Pb₂GeTa₄O₁₃ [#1], (111) face by r2SCAN → surface energy 0.8 J m⁻²
Mo₂AsTe₄ [#166], (0001) face by r2SCAN+rVV10 → surface energy 0.2 J m⁻²
CoNiBe₂ [#26], (110) face by r2SCAN → surface energy 2.5 J m⁻²
SrZnO2 [Pnma], (012) surface by r2SCAN+rVV10 → surface energy 1.3 J m⁻²